Calculated properties

GGA-PBE predicts that the (001) surface of LuN (space group Fm-3m) (7.0 Å film) has a valence band maximum below the vacuum level of 3.2 eV.
PET-OMat-S (machine-learned potential) gives Mg2SnGeN4 (space group Pc) a bulk modulus B0 of 128 GPa.
PBE+D3(BJ) gives W4SnMo3S16 (space group P-6m2) a formation energy from the elements of -0.8 eV/atom.
GGA-PBEsol predicts that the (001) surface of α-LiFeO2-type LiInO2 (t_film = 4.6 Å) has a surface energy γ of 0.9 J/m^2.
GGA-PBE predicts that Mg4S2SeTe (space group P3m1) has a unit-cell edge length a of 4.215 Å and a cell parameter along the c axis of 13.82 Å.
GGA-PBEsol predicts that neutral Ga_Sb (site 5 of 5) in InGa4Sb5 (space group Cm) (30 atoms/cell) has a mean outward displacement of first-shell atoms from the defect site of -0.191 Å and a maximum host-atom displacement Δr_max of 0.262 Å.
GGA-PBEsol gives MgHg4S5 (space group I-4m2) a unit-cell edge length a of 4.147 Å and a cell parameter along the c axis of 28.92 Å.
DFT-LDA gives the (100) surface of Ge (space group I4/mmm) (10.3 Å film, hydrogen-capped) a film thickness t between the outermost non-hydrogen atom centers of 7.846 Å and a d_min (non-H atoms only) of 2.427 Å.
PBE+D3(BJ) predicts that a 2D sheet of HfSeTe (space group P3m1) (number of layers: 2) has a cleavage energy Ecl of 0.5 J/m^2.
HSE06@PBE gives the (111) surface of vacancy-ordered double perovskite Cs2SnBr6 (t_film = 18.7 Å) a calculated lowest direct band-gap energy E_dir of 2.528 eV.
GGA-PBE gives the (010) surface of NiSi (space group Pmmn) (t_film = 11.5 Å) (remark: doubtful: it includes the strain energy of another functional's geometry) a surface energy γ of 1.6 J/m^2.
HSE06 hybrid DFT predicts that Ga3Al2BAsSb5 (space group Cm) (remark: doubtful: it includes the strain energy of another functional's geometry) has a mixing enthalpy with respect to P1 Ga3Al3AsSb5 and P1 Ga3B3AsSb5 of 17.00 meV atom⁻¹.
PET-MAD-S 1.6 (machine-learned potential) gives Mg3S2Se (space group P31m) a formation energy from the elements of -1.6 eV/atom.
GGA-PBE gives a neutral Si vacancy (site 4 of 5) in GeSi5N8 (space group Pm) (28-atom cell) a total spin magnetic moment of the cell of 4 μ_B.
GGA-PBE gives Mo substituting for Ta in Be2Ta (space group Fd-3m) (1 in 8) an electronic density of states near the Fermi level (within about 0.4 eV) of 0.594 states/eV per atom.
PBE0@PBE gives the (11-20) surface of GaAlO3 (space group R-3) (t_film = 7.4 Å) a valence band maximum below the vacuum level of 8.8 eV.